Computed values

formula & symmetry & system & functional & remark & top optical phonon [cm-1] \\
\hline
CuGa$_2$SbS$_2$ & I$\bar{4}$m2 & - & PET-MAD-S 1.6 (machine-learned potential) & without LO-TO splitting & 316 \\
Hf2ZnC & Cmcm & - & PET-OMAD-S (machine-learned potential) & without LO-TO splitting & 596 \\
SnZn$_5$S$_3$TeSe$_2$ & Cm & - & PET-OMat-S (machine-learned potential) & without LO-TO splitting & 325 \\
BaCF & C2/m & - & PET-MAD-S 1.6 (machine-learned potential) & without LO-TO splitting & 1908 \\
Pb$_3$Zn$_3$Se$_5$Te & P3m1 & - & PBEsol & without LO-TO splitting & 208 \\
C18H14O2S2 & P-1 & - & rVV10 & without LO-TO splitting & 3125 \\
Ir$_6$CoSi$_7$ & P4/mmm & - & MACE-MPA-0 (machine-learned potential) & without LO-TO splitting & 389 \\
Mn$_3$Cd$_{11}$ & C2/m & - & SevenNet-l3i5 (machine-learned potential) & without LO-TO splitting & 131 \\
TiNi6Si & P4/mmm & - & PET-OMat-S (machine-learned potential) & without LO-TO splitting & 307 \\
Rb2TiF5 & P4/mmm & - & SevenNet-l3i5 (machine-learned potential) & without LO-TO splitting & 527 \\
Mg5RhAg & P4/mmm & - & PET-OMAD-S (machine-learned potential) & without LO-TO splitting & 300 \\
ScInS$_2$ & R$\bar{3}$m & - & PET-MAD-S 1.6 (machine-learned potential) & without LO-TO splitting & 306 \\
Cr$_3$S$_4$ & R$\bar{3}$ & - & SevenNet-0 (machine-learned potential) & without LO-TO splitting & 382 \\
LaLu$_2$O$_4$ & Cmcm & - & PBEsol & without LO-TO splitting & 529 \\
Zn$_3$GeS$_2$Se$_2$ & Cmmm & - & PET-OMat-S (machine-learned potential) & without LO-TO splitting & 218 \\
Pb$_4$H$_6$Cl$_{10}$Si$_4$ & P$\bar{1}$ & - & r2SCAN+D3(BJ) & without LO-TO splitting & 1808 \\
InGaNSb & P3m1 & - & LDA & without LO-TO splitting & 548 \\
GaSb$_4$P$_2$As$_3$ & R3m & - & PET-OMat-S (machine-learned potential) & without LO-TO splitting & 337 \\
IrNi$_6$Ag & P4/mmm & - & SevenNet-0 (machine-learned potential) & without LO-TO splitting & 253 \\
Ca$_2$MgNi$_4$Al$_3$ & P$\bar{4}$m2 & - & MACE-MPA-0 (machine-learned potential) & without LO-TO splitting & 306 \\
ordered Mg$_{0.5}$Zn$_{0.5}$S & P$\bar{4}$m2 & -0.75% biaxial strain in the (001) plane & SevenNet-l3i5 (machine-learned potential) & without LO-TO splitting & 340 \\
Cd$_6$Zn & R$\bar{3}$ & - & HSE12s & without LO-TO splitting & 132 \\
Ni$_2$Ir$_4$GaAl & P4/mmm & - & LDA & doubtful; without LO-TO splitting & 350 \\
MgHg$_2$Be$_2$Te$_5$ & I$\bar{4}$m2 & - & PBEsol & without LO-TO splitting & 456 \\